Simulation summary

With LDA, we obtain for a sheet of SnGePCl (Pmn21) (1 layer) a calculated E$_g$ of 1.1 eV.
Calculations on ordered Hf$_{0.25}$Ti$_{0.75}$O$_2$ (I$\bar{4}$2m, no. 121) with PBE0 yield a calculated E$_g$ of 4.7 eV.